{"compound": "monoclinic HfZrO₄", "space_group": "Pc, #7", "system": "under 1.5 GPa", "method": "PBE", "average volume per atom [A^3/atom]": 11.8}
{"compound": "Na4ZnTe2Cl2", "space_group": "I4/mmm", "method": "PBE", "average volume per atom [A^3/atom]": 28.5}
{"compound": "monoclinic W₂Mo₅CrN₈", "space_group": "Pm, #6", "system": "-3% strain applied along the [010] axis", "method": "SevenNet-0 (machine-learned potential)", "average volume per atom [A^3/atom]": 10.0}
{"compound": "rhombohedral CrTiCN", "space_group": "R3m, #160", "system": "(0001) biaxial strain, ε = -3%", "method": "PBEsol", "average volume per atom [A^3/atom]": 8.6}
{"compound": "trigonal CoRu₂Si₆", "space_group": "P3̄m1, #164", "method": "PBE", "average volume per atom [A^3/atom]": 14.3}
{"compound": "rhombohedral Ag₃Cu₂NiSn₂", "space_group": "R3m, #160", "method": "PBEsol", "average volume per atom [A^3/atom]": 15.9}
{"compound": "trigonal GeZn₂O₃", "space_group": "P3m1, #156", "method": "PBEsol", "average volume per atom [A^3/atom]": 13.1}
{"compound": "L11 PtPd", "method": "PBE", "average volume per atom [A^3/atom]": 15.5}
{"compound": "rhombohedral BeZnS₂", "space_group": "R3m, #160", "system": "(0001) biaxial strain, ε = +3%", "method": "r2SCAN", "average volume per atom [A^3/atom]": 17.8}
{"compound": "cubic B₄Sb₃P", "space_group": "P4̄3m, #215", "method": "PET-OMAD-S (machine-learned potential)", "average volume per atom [A^3/atom]": 16.0}
{"compound": "Li4MnCo3O8", "space_group": "R-3m", "system": "-2% biaxial strain in the (0001) plane", "method": "PBE", "average volume per atom [A^3/atom]": 8.1}
{"compound": "trigonal In₄Se₃S", "space_group": "P3m1, #156", "method": "PBE+D3(BJ)", "average volume per atom [A^3/atom]": 28.7}